Computed values

trigonal barium zinc oxide (BaZnO2) (space group P3121), -3% [1-100] uniaxial strain, lateral dimensions fixed / HSE06 (remark: without LO-TO splitting) / top optical phonon: 659 cm⁻¹
cubic Mg-Ti-Pt-Pd compound MgTiPtPd (space group F-43m) / WC / density of states within about 0.2 eV of the Fermi level: 0.797 states/eV per atom / mean Fermi velocity: 3.630 10⁵ m/s
monoclinic Hg2 S3 Te2 Zn3 (space group Cm) / PET-OMat-S (machine-learned potential) / bulk modulus: 49 GPa
Rh2AuZn3 (space group Cmmm) / SevenNet-l3i5 (machine-learned potential) / volume: 15 Å³ per atom